Computed values

## Y<sub>3</sub>Ag<sub>3</sub>ZrTe<sub>8</sub> (R-3m)
r2SCAN+rVV10 results
remark: has imaginary modes
maximum imaginary frequency in the phonon spectrum (given as negative): -30 cm⁻¹
upper limit of the phonon spectrum: 197 cm⁻¹
frequency of the uppermost LO branch as q → 0: 197 cm⁻¹